Simulation summary

Compound; Space group; System; Functional; Remark; Result
Cd2ZnSe3; P3m1; (11-20) surface, 10.5 Å film; HISS; -; electron affinity (EA) 3.9 eV
TaSn2SSe5; Cm; -; r²SCAN+D3(BJ); -; mean spacing of neighbouring layers 6.137 Å
K5CoSeO2; P4/mmm; neutral Co vacancy, 36-atom supercell; r²SCAN+rVV10; -; "M_tot per cell 7 μB; largest atomic spin magnetic moment 1.944 μB"
SrCuInS3 (010) surface; P21/m; d_slab = 7.8 Å; r2SCAN meta-GGA; -; "average nearest-neighbor distance 2.419 Å; height difference between the highest and lowest nuclei in the film 8.218 Å; minimum nearest-neighbour distance 2.135 Å"
VMo4Ge3; I4/mcm; (101) surface, 8.7 Å film; DFT (PBEsol); -; electronic density of states near the Fermi level (within about 0.2 eV) 0.753 states/eV per atom
Ru2Ir2Co; R3m; (11-20) surface, 6.7 Å film; r2SCAN meta-GGA; doubtful; net magnetization 0.4 μ_B/atom
Sc5Pd4Al; -; (101) film, about 10 Å thick ({510} on the underlying cubic axes), with Au for the outermost Pd; r2SCAN meta-GGA; -; calculated VBM–CBM gap 0.0 eV
ordered BaSe0.25Te0.75; Pmmm; -; r2SCAN meta-GGA; -; "calculated largest energy gap near the Fermi level 2.013 eV; calculated HOMO-LUMO gap 2.013 eV"
Ge2SbS3; P-1; Te atom occupying a Sb lattice site, 1/6 substitution; PET-MAD-S 1.6 (machine-learned potential); doubtful: it includes the strain energy of another functional's geometry; substitution energy 0.6 eV
Na2ZrTeO6; R-3; -; r2SCAN meta-GGA; -; volume 12 Å³ per atom
WIr; -; slab cut parallel to the (110) plane, ~8 Å thick ({100} of the parent cubic lattice), outermost Ir replaced by Pt; r2SCAN meta-GGA; -; work function 4.8 eV
Ge3Te4; R-3m; -; r²SCAN+rVV10; doubtful; electronic density of states near the Fermi level (within about 0.2 eV) 0.493 states/eV per atom
K2LiRhF6; Fm-3m; -; r2SCAN meta-GGA; -; volume 13 Å³ per atom
Mg4Sc4CoNi; Cmmm; -; SevenNet-l3i5 (machine-learned potential); -; formation energy from the elements -0.2 eV atom⁻¹
InLuO3; Cmcm; -; DFT (PBEsol); -; formation energy from the elements -2.6 eV atom⁻¹
La2LuScO6; P-6m2; F atom occupying an O lattice site (next to 3 Lu), 1/24 substitution; r2SCAN meta-GGA; doubtful: the cell, or its vacuum, may be too small for this result; substitution energy 0.8 eV